At the PBEsol on r2SCAN geometries level, Ag incorporated on the C sublattice (Ag_C) in CTa (Fm-3m, no. 225) (chemical-potential range limited by precipitation of the pure elements or by vacancies forming spontaneously, without other compounds as competing phases) (remark: not checked against measurements) shows a solution energy (Ta-rich, Ag from bulk Ag) of 5.31 eV and a solution energy (C-rich, Ag from bulk Ag) of 5.74 eV. At the rev-vdW-DF2 on r2SCAN+rVV10 geometries level, one Kr atom in SiO2 in non-crystalline form (most favorable site in one cell, center to nearest glass atom 3.54 Å before insertion, shortest contact after insertion 3.55 Å for Kr–O) (remark: not checked against measurements; a learned potential made the glass) shows a solution energy (from the free gas, negative if bound) of -0.36 eV. At the r2SCAN level, interstitial Cl (Cl_i) in Si2Ti (Fddd, no. 70) (ground-state site, kick-out geometry with Cl on the Si site, Cl neighbors: 5 Ti and 10 Si, matrix Si shifted off-lattice, Cl source gas: Cl2) (remark: not checked against measurements) shows a solution energy (without zero-point energy) of 3.38 eV and a solution energy (with zero-point energy) of 3.41 eV. According to RPBE on rescaled r2SCAN geometries, interstitial C (C_i) in AlNi (Pm-3m, no. 221) (most stable site, C taken from diamond) (remark: not checked against measurements) has a solution energy (without zero-point energy) of 2.85 eV. According to PBEsol on r2SCAN geometries, Cu incorporated on the Al sublattice (Cu_Al) in Al3Ti (I4/mmm, no. 139) (lowest of the nonequivalent sites, elemental-reference or zero-vacancy-energy bounds for the rich limits, equilibrium with other compounds disregarded) (remark: not checked against measurements) has a solution energy (Ti-rich, Cu from bulk Cu) of 0.17 eV and a solution energy (Al-rich, Cu from bulk Cu) of 0.71 eV. According to r2SCAN on r2SCAN+rVV10 geometries, one HF molecule in FSG dielectric (SiOF) with [F] = 7 at.% (Si36F8O68) (most favorable site in one cell, center to nearest glass atom 2.65 Å before insertion, shortest contact after insertion 1.71 Å for H–O) (remark: not checked against measurements; the glass is a bond-switching model) has a solution energy (from the free gas, negative if bound) of -0.37 eV. At the rev-vdW-DF2 on r2SCAN+rVV10 geometries level, one HF molecule in Si27C18O45H54 model of organosilicate glass (SiCOH) with a methyl-to-silicon ratio of 2:3 (most favorable site in one cell, center to nearest glass atom 2.37 Å before insertion, shortest contact after insertion 1.61 Å for H–O) (remark: not checked against measurements; the glass is a bond-switching model) shows a solution energy (from the free gas, negative if bound) of -0.56 eV. According to DD-PBE0 on r2SCAN geometries, one excess Li atom in hydrogenated a-Si with 10% H (charge q = +1, EF − E_VBM = Eg/2, mean of the per-cell minimum-energy sites) (remark: not checked against measurements; a learned potential made the glass; the glass settled further in some cells) has a solution energy (against a free Li atom) of -2.32 eV. According to HSE06 on r2SCAN geometries, a single Mg interstitial in amorphous sp² BN (charge q = +2, EF − E_VBM = Eg/2, mean of the per-cell minimum-energy sites) (remark: not checked against measurements; the glass is a bond-switching model; the glass settled further in some cells) has a solution energy (against a free Mg atom) of -1.90 eV. According to optB86b-vdW on r2SCAN geometries, Ru incorporated on the Mo sublattice (Ru_Mo) in Mo2N (I41/amd, no. 141) (chemical-potential range limited by precipitation of the pure elements or by vacancies forming spontaneously, without other compounds as competing phases) (remark: not checked against measurements; the host's order may not be its lowest; the perfect host can distort, which makes this less sure; may not be converged with the cell's size) has a solution energy (Mo-rich, Ru from bulk Ru) of 0.38 eV and a solution energy (N-rich, Ru from bulk Ru) of 0.13 eV. According to r2SCAN+rVV10 on r2SCAN geometries, an added Sb atom in a-SiCN:H (H content 39 at.%) (charge q = -1, EF − E_VBM = Eg/2, mean of the per-cell minimum-energy sites) (remark: not checked against measurements; the glass is a bond-switching model) has a solution energy (against bulk Sb) of 1.42 eV and a solution energy (against a free Sb atom) of -1.37 eV. At the r2SCAN level, Ni incorporated on the Al sublattice (Ni_Al) in Al2Cu (I4/mcm, no. 140) (remark: not checked against measurements) shows a solution energy (against bulk Ni and bulk Al) of 0.26 eV.